DFT results

Task: estimate the r²SCAN result for sulfur-doped GaAlAs<sub>2</sub> (P-4m2) containing 3.4×10²⁰ cm⁻³ of substitutional S_As (1.56% of that sublattice) (non-SOC calculation, ordered alloy host at its undoped r2SCAN lattice constants, periodic neutral impurity array) (remark: not checked against measurements).
Answer: free electrons per dopant 1

Q: What does r2SCAN ΔSCF on r2SCAN+rVV10 geometries give for an N atom (in C2H7NSi; bonded to 2 C and Si, and to Ir of the surface) of reacted SiH3(NMe2) (split into C2H7NSi (on Ir and O), H (on Ir) and OH (with O from the slab, with no bond to the surface)) on 0.25 ML O(fcc)/Ir(111)-(2×2) (adsorbate coverage of 0.98 per nm²) (remark: not checked against measurements; other products may be lower)?
A: The core-level N 1s binding-energy shift (relative to N bonded to 2 C and Si in gaseous SiH3(NMe2), after adding the adsorbate-free surface's work function) is -0.02 eV, the initial-state part of the N 1s shift (relative to N bonded to 2 C and Si in gaseous SiH3(NMe2), after adding the adsorbate-free surface's work function) is 2.96 eV and the final-state (screening) part of the N 1s shift (relative to N bonded to 2 C and Si in gaseous SiH3(NMe2), after adding the adsorbate-free surface's work function) is -2.98 eV.

Q: What does harmonic transition-state theory on rev-vdW-DF2 give for the reaction Mo(N(CH3)2)4* + H* → Mo(N(CH3)2)3* + HN(CH3)2* on Si-terminated tetragonal MoSi2(112) precovered with 4.8 H per nm² (slab cell with a surface area of 1.65 nm²) (remark: this method missed its lab check on clean surfaces' barriers; the barrier may be too low, as DFT didn't follow the whole path; DFT didn't follow the whole path; may be too fast, as any rise to the separated fragments isn't counted)?
A: The common logarithm of the rate constant of the forward reaction in s⁻¹ per site, at 200 °C and unit coverages is -2.8, the common logarithm of the rate constant of the forward reaction in s⁻¹ per site, at 300 °C and unit coverages is 0.0 and the common logarithm of the rate constant of the forward reaction in s⁻¹ per site, at 400 °C and unit coverages is 2.0.

Task: estimate the PBE0-D3(BJ)//ωB97X-D3(BJ) result for the gas-phase dissociation Cu(nacnac)(OH2) → Cu(OH2) + nacnac (nacnac: N,N'-dimethyl-2,4-pentanediiminato) (remark: not checked against measurements).
Answer: D_0 3.52 eV

Q: What does HSE give for the (P<sub>Si</sub> + V<sub>N</sub>) complex in beta-silicon nitride (3-fold Si-coordinated N site, mean distance 1.74 Å, total magnetic moment 1 μB for q = -1 and 0 μB for q = -2) (remark: one charge is never the lowest (negative U))?
A: The configuration coordinate displacement ΔQ for the -1/-2 transition is 2.70 amu^½ Å and the maximum displacement of any atom between the q = -1 and q = -2 geometries is 0.36 Å.

Task: estimate the HSE06-D3(BJ)//r2SCAN+rVV10 result for the etch step (*Ge)(*GeH)2Ge• + HF(g) → (*Ge)(*GeH)2GeF + H(g) (the dangling bond taking F from HF) on Ge(110), with one H on each top Ge atom (1.36 nm² cell) (remark: not checked against measurements).
Answer: E<sub>rxn</sub>, isolated reactants to isolated products 1.14 eV

Q: What does r2SCAN+rVV10 give for the reaction Si-CH3 + CH3OH → Si-OCH3 + CH4 of one molecule with one Si-CH3 bond in hydrogenated amorphous silicon carbide (a-SiC:H, 42 at.% H, Si<sub>40</sub>C<sub>44</sub>H<sub>60</sub> cell) (at one 1.87 Å bond picked for a low transition state, with the attacked Si bonded to 1 H and 3 C, and the leaving C to 3 H and 1 Si at angles of 107°, 112° and 114° to the bond, before the molecule comes) (remark: the glass is a bond-switching model)?
A: The partial charge of the attacked silicon from Bader analysis is 2.70 e and the Bader effective charge of the departing C atom is -0.74 e.

Task: estimate the LAK on r2SCAN geometries result for an O atom (bonded to 4 In; 3.92 Å from the defect) at interstitial H (charge -1; as a hydroxyl; nearest metals In at 2.5 Å, In at 2.6 Å, In at 2.6 Å, In at 2.7 Å and In at 3.0 Å) in amorphous In2O3 (remark: such values missed their lab check; a learned potential made the glass; it may ionize in a larger cell; metals trap two of the electrons, and in HSE06 such forms are almost never as stable as charge +1; includes a lasting rearrangement of the glass).
Answer: ¹⁷O quadrupolar coupling constant C_Q 1.53 MHz